Computed values

crystal & space group & case & functional & mean atomic volume [Å^3/atom] \\
\hline
GaB3N2As2 & Pmm2 & at 4 GPa & rev-vdW-DF2 & 12.9 \\
AuSbAsCl & P3m1 & at 2 GPa & DFT (LDA) & 21.2 \\
hexagonal ZrPd$_{6}$Ge$_{3}$Si$_{3}$ & P$\bar{6}$m2 & - & DFT-PBEsol & 15.5 \\
trigonal InBN$_{2}$ & P3m1 & - & PW91 & 10.7 \\